According to PBEsol, the neutral v(Cu) defect in Ba3Mg2Cu2Sb4 [P-3m1, trigonal] (44-atom cell, from the pure elements) has a defect formation enthalpy ΔH_f of 0.3 eV.